DFT results

Within r2SCAN+rVV10, a surface W atom (bonded to 10 W, and to O and C of the adsorbate; level with the adsorbate-free surface's top heavy atom; one of 3 alike) beside intact adsorbed Mo(CO)6 on bare W(110) surface (adsorption density 0.88 nm⁻²) (remark: at best metastable, as a reacted form is lower) is found to have a W-W bond length (min) of 2.68 angstrom, a maximum W–W bond length of 3.23 angstrom, a surface–adsorbate W–O bond length of 2.13 angstrom and a surface–adsorbate W–C bond length of 2.18 angstrom.